VASP (PBEsol) gives beryllium-doped BAs with a dopant concentration of 10^19 cm⁻³, grown at 900 °C and anion share 0.4 (remark: an upper limit) a log10(compensating charge concentration [cm^-3]) of 12.
VASP (PBEsol) gives a 4H-SiC crystal grown in hydrogen (10^−4 bar, 1400 °C, anion share 0.9) with Al incorporated at 10^16.2 cm⁻³ and then heat-treated at 1250 °C (remark: hydrogen from H2 or its compound with the anion, whichever gives it the lower chemical potential; an upper limit) a log10(compensating charge concentration [cm^-3]) of 12.
Our DFT code (r2SCAN) gives niobium-doped WSe2 with a dopant concentration of 10^20.6 cm⁻³, grown at 1000 °C and anion share 0.75 (remark: an upper limit) a log10(compensating charge concentration [cm^-3]) of 12.
Our DFT code (r2SCAN) gives B-doped diamond (C) grown at 1700 °C with a dopant concentration of 10^19.3 cm⁻³ (remark: an upper limit) a log10(compensating charge concentration [cm^-3]) of 12.
VASP (PBEsol) predicts that silver-doped ZnTe with a dopant concentration of 10^16.9 cm⁻³, grown at 620 °C and anion share 1 (remark: an upper limit) has a log10(compensating charge concentration [cm^-3]) of 12.
VASP (PBEsol) predicts that Ge, doped with 10^19.55 cm⁻³ Ga, grown at 900 °C (remark: an upper limit) has a log10(compensating charge concentration [cm^-3]) of 12.
VASP (PBEsol) gives silicon containing 10^19.43 gallium atoms per cm³ and grown at 650 °C (remark: an upper limit) a log10(compensating charge concentration [cm^-3]) of 12.
Our DFT code (r2SCAN) gives WS2, doped with 10^17 cm⁻³ Nb, grown at 900 °C with anion share 0 (remark: an upper limit) a log10(compensating charge concentration [cm^-3]) of 12.